compound  space group  case  functional  surface energy [J/m2]
trigonal ZnLi6Ge2  P3m1  (01-11)-oriented surface  r2SCAN  0.7
orthorhombic GaYBa2Te5  Cmc2_1  (1 1 2)-oriented surface  r2SCAN+rVV10  0.6